Computed values

| compound | symmetry | method | remark | result |
|---|---|---|---|---|
| Sn2S3Se | C2/m | TPSS | doubtful: it includes the strain energy of another functional's geometry | heat of formation -0.41 eV atom⁻¹ |
| trigonal Ga2NAs | P3m1 | GGA-PBE | - | D(E) averaged from about 0.2 eV below to about 0.2 eV above E_F 0.133 states/eV per atom; Fermi-surface average of v_F 4.066 10⁵ m/s |